Calculated properties

clean (001) face of HfO₂ in the monoclinic phase, intact adsorbed N2O, coverage 0.95 per nm² | r²SCAN on r²SCAN+rVV10 geometries (remark: the surface is metastable, as it has a lower form) | shift of the vacuum level by the adsorbate (relative to the adsorbate-free surface): 0.25 eV